Q: What does G0W0@r2SCAN give for BiInO3 [Pna2_1]?
A: The calculated G₀W₀ quasiparticle band gap is 4.39 eV.

Q: What does RPBE give for a (010)-oriented ScGa2 surface [Cmmm]?
A: The RPBE molecular adsorption energy of N2 is -0.27 eV.

Task: estimate the DFT (r2SCAN) result for the (001) surface of BaPbOTe [Pnma] (remark: on (001), next to Ba, O and Pb).
Answer: r2SCAN energy of H2 fragments coadsorbed on neighboring sites 0.45 eV

Task: estimate the DFT (r2SCAN) result for MgHf3Pt2 [Fd-3m].
Answer: G 48 GPa and Young's modulus (Y) 127 GPa

Task: estimate the DFT (r2SCAN) result for MoOsBe [Pnma].
Answer: net magnetic moment μ 0.00 μB/atom

Q: What does DFT (r2SCAN) give for MgZn23Ga24O24N24 [Cm]?
A: The mass density is 5.80 g/cc, the E_hull (compound itself excluded from the hull) is 84 meV atom⁻¹ and the cohesive energy per atom is 4.09 eV per atom.

Task: estimate the DFT (r2SCAN) result for CoAl2 [Fd-3m].
Answer: formation energy per atom -0.39 eV per atom

Q: What does r2SCAN+D4 give for SbTe2 [P-3m1]?
A: The cell volume per atom is 32.1 Å³ per atom.

Task: estimate the the study of adsorption in HSE06+D4 (starting from r2SCAN+rVV10's structures) result for a (100)-oriented Mg2CdTeSe2 surface [Imm2] (slab: large).
Answer: E_ads of CO (HSE06+D4) -0.55 eV

Task: estimate the HSE06+D3 result for Sr3Ga2O6 [I4/mmm].
Answer: formation energy per atom -2.62 eV per atom

Q: What does DFT (r2SCAN) give for a (001)-oriented Fe7Ge surface [I4/mmm] (slab: large)?
A: The E_ads(H) from r2SCAN is -0.80 eV, the E_ads(N) from r2SCAN is -1.77 eV and the r2SCAN-calculated ΔΔE_ads(H − N) is 0.968 eV.

Q: What does r2SCAN+rVV10 give for ZrSn2F8 [P-1]?
A: The G is 15 GPa and the Young's modulus (Y) is 36 GPa.

Task: estimate the r2SCAN+rVV10 result for the (101) surface of Y2GeAs [Cmcm].
Answer: work function φ 3.66 eV

Q: What does the study of doping limits (r2SCAN+rVV10, against HSE06's band edges) give for Ag2SnSe3 [Cc]?
A: The n-type doping limit below the conduction band minimum is -0.172 eV and the E_pin(p-type) − E_VBM is 0.12 eV.

Q: What does DFT (r2SCAN) give for the (112) surface of Ni2GaGe3 [C2221] (no spin)?
A: The surface energy σ is 1.13 J m⁻².

Task: estimate the hybrid DFT (HSE06) result for Gd8Lu7IrO24 [P-1].
Answer: mass density 9.37 g/cc and E_hull (compound itself excluded from the hull) 68 meV atom⁻¹

Task: estimate the hybrid DFT (HSE06) result for Al2Sn2O7 [C2/c].
Answer: net magnetic moment μ 0.00 μB/atom

Task: estimate the B3LYP result for Ba7PbW8O32 [I-4].
Answer: mass density 6.29 g/cc and E_hull (compound itself excluded from the hull) 2 meV atom⁻¹

Q: What does DFT (r2SCAN) give for SrAu3In3 [Pmmn]?
A: The G is 23 GPa and the Young's modulus (Y) is 62 GPa.

Task: estimate the r2SCAN+rVV10 result for CaCdSe2 [P-4m2].
Answer: minimum CB to CB+1 separation ΔE_min around the CBM 1.39 eV, electron effective mass in the lightest direction 0.21 mₑ, maximum directional electron effective mass 0.26 mₑ, energy separation between the CBM and the opposite-spin conduction band edge 0.00 eV, splitting between the lowest and next conduction bands at the conduction band minimum 1.45 eV and minimum VB1–VB2 splitting over states near the VBM 0.00 eV

Q: What does r2SCAN+rVV10 give for CaLa5Se8 [I-4]?
A: The G is 32 GPa and the Young's modulus (Y) is 83 GPa.

Q: What does hybrid DFT (HSE06) give for Cs2ZrO(P2O7) [Pnma]?
A: The calculated band gap Eg is 6.61 eV.

Task: estimate the DFT (r2SCAN) result for fluorite-type MnF2.
Answer: net magnetic moment μ 0.00 μB/atom

Task: estimate the r2SCAN+D4 result for Y2C electride [R-3m].
Answer: G 33 GPa and Young's modulus (Y) 86 GPa